First-principles data

rhombohedral VCrF₆ [R3̄, No. 148] was studied in r²SCAN+U, where its max. atomic moment equals 2.43 μB, its net magnetization equals 0.61 T and its E(lowest non-FM order) − E(FM) equals 2.1 meV per magnetic atom.